DFT results

- amorphous SiO2 with 4.1 OH/nm², reaction O-H* + Ru(EtCp)2 → O-Ru(EtCp)* + EtCpH (Ru(EtCp)2 = bis(ethylcyclopentadienyl)ruthenium) at a full inhibitor layer of 2,2,6,6-tetramethyl-3,5-heptanedione (enol) (bound by Hthd + OH* → C11H19O2* + H2O; 1.4 per nm²), 1.45 nm² cell: r2SCAN+rVV10 (remark: not checked against measurements; one patch of a glass that a learned potential made; the reference layer relaxed to a lower form; the slab has a lower form) apparent barrier (transition state vs. separated reactants) 2.33 eV, transition-state energy relative to the adsorbed state 3.19 eV, energy change of reaction from isolated reactants to adsorbed products 1.62 eV, reaction energy from the separated reactants to the separated products 3.04 eV